First-principles data

DFT-HSE06 run on B₃₆CSc₂Si₉ (#8), (2 0 1̄) surface plane, terminated by a half layer of Sc, with Si₃B₃C beneath, from the bulk band edges finished: ionization potential (IP) = 5.52 eV
DFT-HSE06 run on H₃O₈VY₃ (#11), (1 0 1̄) surface plane, Y-terminated, with O₃H₂ beneath, from the bulk band edges finished: ionization potential (IP) = 4.73 eV
DFT-r2SCAN run on Ge₃Si (#115), (1 0 0) surface plane, terminated by 2 Ge, with GeSi beneath, from the bulk band edges finished: ionization potential (IP) = 4.81 eV
DFT-HSE06 run on O₁₁P₄Sn (#64), (1 1 0) surface plane, terminated by O (out of PO₂), with PO (out of PO₂) and PO₂ beneath, from the bulk band edges finished: ionization potential (IP) = 8.44 eV
r2SCAN+U run on BaMnB2O5 (P21/c), (11-1) surface, ending in half a plane of Ba over O, from the bulk band edges finished: ionization potential (IP) = 3.56 eV
DFT-HSE06 run on C₁₃H₁₄Cl₂N₂Pb (#11), (1 0 1̄) surface plane, Pb-terminated, with 2 H beneath, from the bulk band edges finished: ionization potential (IP) = 5.85 eV
DFT-r2SCAN run on Bi2O(SO4)2 (P-1), (001) surface, ending in O over O and O, from the bulk band edges finished: ionization potential (IP) = 8.01 eV
r2SCAN+rVV10 run on BaBi2O4 (C2/m), (201) surface, ending in Bi over O, from the bulk band edges finished: ionization potential (IP) = 4.59 eV